{"formula": "K2AuP", "sg": "Cmcm, No. 63", "xc": "AM05", "theoretical band-gap energy [eV]": 0.87}
{"formula": "wurtzite AlP", "sg": "P63mc", "experiment": "AlP (F-43m): band gap 2.45 eV (300 K)", "xc": "DFT-HSE06", "theoretical largest gap near EF [eV]": 2.812, "theoretical energy gap between occupied and unoccupied states [eV]": 2.812}
{"formula": "GaAl2P3", "sg": "P3m1, No. 156", "xc": "HSE06@PBE", "theoretical Eg^dir [eV]": 2.959}
{"formula": "Mg2SnSiN4", "sg": "I-4", "case": "(100) surface, 7.1 Å film", "xc": "MACE-MPA-0 (machine-learned potential)", "surface formation energy [J m⁻²]": 2.70}